Computed values

| compound | space group | method | DOS within ~0.2 eV of EF [states/eV per atom] | spin polarization near EF [%] | maximum spin magnetic moment on a single atom [Bohr magnetons] |
|---|---|---|---|---|---|
| TiAu2 | I4/mmm | HISS | 0.237 | 1.21 | 0.956 |